When a Σ17(530) grain boundary in Mo is calculated with LDA (VASP, on a learned potential's structure, mesh ang: 44), the γ<sub>GB</sub> is 2.018 J/m2.